| formula | space group | theory | result |
|---|---|---|---|
| Li$_7$N$_2$Cl | R$\bar{3}$m, #166 | DFT-r2SCAN | average volume per atom 11.8 Å^3/atom |
| Y$_2$Si$_4$CN$_6$ | P2$_1$/c, #14 | r²SCAN shifted to the HSE06 gap | long-wavelength index of refraction 2.22; ε$_{inf}$ 4.91; n at 589 nm 2.27; birefringence in the long-wavelength limit 0.025; birefringence at 589 nm 0.026; Abbe coefficient 31 |
| YIn | Pnma, #62 | DFT-r2SCAN | colour parameter L* 79; color coordinate a* -1; CIELAB b* 4; chroma (C*$_{ab}$) 4 |
| CuNiF4 | Cmmm | DFT-HSE06 | maximum absolute local magnetic moment on Ni (atomic-sphere integration) 1.75 μB; maximum absolute local magnetic moment on Cu (atomic-sphere integration) 0.83 μB |
| Ni3Ti-type HfPt$_3$ | - | DFT-r2SCAN | PDOS(E$_F$) of hafnium 5d orbitals per eV per atom of Hf 0.046; PDOS(E$_F$) of platinum 5d orbitals per eV per atom of Pt 0.059 |
| CaAl$_2$Si$_3$O$_{10}$ | Cc, #9 | DFT-r2SCAN | average volume per atom 14.3 Å^3/atom |
| Cs$_2$Hf$_2$O$_5$ | C2/m, #12 | DFT-r2SCAN | calculated min. direct gap (incl. SOC) 4.55 eV |
| Pb$_4$Zr$_2$Sb$_2$O$_{13}$ | Imm2, #44 | DFT-r2SCAN | electron DOS effective mass 0.37 m0; electron effective density of states (Nc) at 300 K 5.8e+18 cm⁻³; ΔE to next CB 1.66 eV; valence-band hole effective mass 1.5 m0; DOS effective mass m*$_{DOS}$ (holes) 1.5 m0; N$_V$ (300 K) 4.8e+19 cm⁻³ |